| Formula | System | Theory | Remark | Binding energy of occupied level 11 counted down from the HOMO, degenerate levels counted once [eV] | Binding energy of occupied level 12 counted down from the HOMO, degenerate levels counted once [eV] |
|---|---|---|---|---|---|
| gaseous Si2Br6 | name: hexabromodisilane | G0W0@ωB97X-D3(BJ)//ωB97X-D3(BJ) | not checked against measurements | 24.5 | 25.4 |